Computed values

Q: What does r²SCAN-D4/SMD//B3LYP-D4 give for the aqueous reaction Si(NH2)2(OH)-N(SiH3)2 + HF + H3PO4 (Si–N cleavage, silicon nitride cluster model) (reactants plus 3 explicit H2O, preformed etchant complex conc. 1 M, associative mechanism) (remark: this method missed its lab check)?
A: The Gibbs energy of the seventh transition state relative to the separated reactants, Si-N breaks, 25 °C is -56.9 kJ/mol and the Gibbs free energy change from the separated reactants to the product complex at 25 °C is -113.8 kJ/mol.

Q: What does ωB97M-V/SMD//B3LYP-D4 give for aq. H2O2 oxidation of Cd(OH)(H2O)2-TeH (Cd-Te bond, CdTe cluster model) (with 3 extra water molecules treated explicitly, 1 mol L⁻¹ etchant, oxidation via a multistep mechanism) (remark: this method missed its lab check; a structure keeps a stray imaginary mode; includes the metal's uptake of water; the metal may hold too few waters)?
A: The Gibbs energy of the seventh transition state relative to the separated reactants (Cd-O forms and Cd-Te breaks, 25 °C) is -153.2 kJ/mol and the Gibbs free energy change from the separated reactants to the product complex at 25 °C is -168.2 kJ/mol.